Calculated properties

We ran r2SCAN+rVV10 on an atomically thin sheet of rhombohedral Bi2S3 (R-3m, no. 166) (2L) and found that its electron affinity (EA) is 5.3 eV.
When the (11-20) surface of MgZnTe2 (R3m) (8.8 Å film) is calculated with PBEsol+D3, the electron affinity (EA) is 3.2 eV.
When an orthorhombic ordered Sn0.5Si0.5O2(110) slab (C222_1, no. 20) (15.3 Å thick film) is calculated with HSE06@PBE, the electron affinity (EA) is 5.3 eV.
We ran PBE+D3(BJ) on an atomically thin sheet of rhombohedral Bi2Te3 (R-3m, no. 166) (2L) and found that its electron affinity (EA) is 4.4 eV. Measurements on Bi2Te3 (R-3m) find an electron affinity of 5.2 eV.
We ran PBE0@PBE on a monoclinic CsBSe3(001) slab (P2_1/c, no. 14) (11.8 Å thick film) and found that its electron affinity (EA) is 2.3 eV.
When a tetragonal CrTaO4(110) slab (I4_1md, no. 109) (9.3 Å thick film) is calculated with r2SCAN+rVV10, the electron affinity (EA) is 5.0 eV.
We ran DFT (PBE) on a NaCl-type SnTe(001) slab (19.2 Å thick film) and found that its electron affinity (EA) is 3.7 eV. In the lab, SnTe (Fm-3m) shows an electron affinity of 4.2 eV (8e+20 carriers per cm³, from Al-Al2O3-SnTe junction, tunnelling).
We ran optB86b-vdW on the (11-20) surface of Cd2SSe (P3m1) (8.4 Å film) and found that its electron affinity (EA) is 4.4 eV.
We ran r2SCAN meta-GGA on V_Te⁰ (site 3 of 4) in a sheet of BiSbSeTe2 (periodic cell with 20 atoms) (remark: doubtful) and found that its electron affinity (EA) is 4.5 eV.
When an atomically thin sheet of ordered BiSbS1.5Te1.5 is calculated with PBE+D4, the electron affinity (EA) is 4.7 eV.
We ran DFT (PBE) on an atomically thin sheet of ordered Sn0.5Ge0.5Te0.5Se0.5 (remark: doubtful) and found that its electron affinity (EA) is 3.7 eV.
When a trigonal In3NPAs(11-20) slab (P3m1, no. 156) (6.0 Å thick film) is calculated with r2SCAN+rVV10, the electron affinity (EA) is 4.5 eV.
When a rhombohedral ordered Mg0.75Zn0.25O(11-20) slab (R-3m, no. 166) (7.5 Å thick film) is calculated with DFT (PBEsol), the electron affinity (EA) is 3.3 eV.
When an atomically thin sheet of CdI2-type PtO2 (2L) is calculated with rev-vdW-DF2, the electron affinity (EA) is 5.8 eV.
We ran PBE0@PBE on a tetragonal ZrSiO4(100) slab (I4_1/amd, no. 141) (9.9 Å thick film) and found that its electron affinity (EA) is 2.0 eV.
We ran DFT (PBE) on the (11-20) surface of Al2PAs (P3m1) (5.9 Å film) and found that its electron affinity (EA) is 4.6 eV.